Computed values

Within r2SCAN on HSE06 geometries, the Ti–C complex (Ti_Ga–C_O) in monoclinic Ga2O3 (charge: 0 e, spin: 1/2, sites: Ga (CN 6, avg. Ga–O 2.00 Å) and O (CN 3, avg. O–Ga 1.87 Å), point group: ~Cs) (remark: this charge is never the stable one) is found to have a combined contribution of all carbon atoms to the net spin magnetisation of 0.69 electrons, a combined contribution of all gallium atoms to the net spin magnetisation of 0.01 electrons, a combined contribution of all oxygen atoms to the net spin magnetisation of 0.18 electrons and a combined contribution of all titanium atoms to the net spin magnetisation of 0.12 electrons.
The N–C complex (N_C–C_Si) in β-SiC (3C polytype, q = 0, S = 1/2, near-C3v symmetry) was studied in r2SCAN on HSE06 geometries, where its combined contribution of all carbon atoms to the net spin magnetisation equals 0.57 electrons, its combined contribution of all nitrogen atoms to the net spin magnetisation equals 0.01 electrons and its combined contribution of all silicon atoms to the net spin magnetisation equals 0.41 electrons.
Within hybrid DFT (HSE06), C on O's site next to C on O's site in HfZrO4 [Pc] (polar orthorhombic phase, Hf and Zr in alternate (001) planes, charge -1, spin 1/2, on the O site with 2 Hf and 2 Zr at a mean 2.19 Å and the O site with 2 Hf and 2 Zr at a mean 2.19 Å, about C1 symmetry) (remark: this charge is never the stable one) is found to have a combined contribution of all carbon atoms to the net spin magnetisation of 0.61 electrons, a combined contribution of all hafnium atoms to the net spin magnetisation of 0.24 electrons, a combined contribution of all oxygen atoms to the net spin magnetisation of 0.13 electrons and a combined contribution of all zirconium atoms to the net spin magnetisation of 0.01 electrons.
Within DD-PBE0 on HSE06 geometries, the Sn–O complex (Sn_C–O_C) in cubic diamond (C) (defect charge -1, electron spin 1/2, point symmetry ~C1) is found to have a combined contribution of all carbon atoms to the net spin magnetisation of 0.91 electrons, a combined contribution of all oxygen atoms to the net spin magnetisation of 0.09 electrons and a combined contribution of all tin atoms to the net spin magnetisation of 0.01 electrons.